crystal & symmetry & system & functional & remark & result \\
\hline
4H-silicon carbide & - & defect pair of a Ge-for-Si substitution and H at an interstitial site, 4H polytype, charge 0, spin 1/2, on the quasi-cubic site of Si, about Cs symmetry, nucleus: Si with 4 C at 1.89 to 1.91 Å and 1 H at 1.93 Å, 1.93 Å from the atom with the most spin & DD-PBE0 on HSE06 geometries & this charge is never the stable one & net spin on the atom (in its Voronoi cell) 0.016 electrons \\
monoclinic HfO2 & P21/c & interstitial Au, charge 0, spin 1/2, about C1 symmetry, nucleus: Au with 3 O at 2.17 to 2.35 Å and 4 Hf at 2.59 to 2.81 Å, part of the defect and with the most spin & HSE06 & this charge is never the stable one & net spin on the atom (in its Voronoi cell) 0.289 electrons; net s spin on the atom (in its PAW sphere) 0.232 electrons; net p spin on the atom (in its PAW sphere) 0.014 electrons; net d spin on the atom (in its PAW sphere) 0.010 electrons \\
diamond cubic silicon & No. 227 & Au at a substitutional site, charge +1, spin 1, about Cs symmetry, nucleus: Si with 4 Si at 2.34 to 2.37 Å, 3.92 Å from the atom with the most spin & r²SCAN on HSE06 geometries & the ground state is unsure & net spin on the atom (in its Voronoi cell) 0.028 electrons \\
alpha-quartz silica & - & defect pair of a B-for-Si substitution and a N-for-O substitution, charge +1, spin 1/2, about C1 symmetry, nucleus: Si with 3 O at 1.59 to 1.60 Å and 1 N at 1.89 Å, 1.89 Å from the atom with the most spin & HSE06 & - & net spin on the atom (in its Voronoi cell) 0.001 electrons; net s spin on the atom (in its PAW sphere) -0.003 electrons; net p spin on the atom (in its PAW sphere) -0.005 electrons; net d spin on the atom (in its PAW sphere) 0.002 electrons \\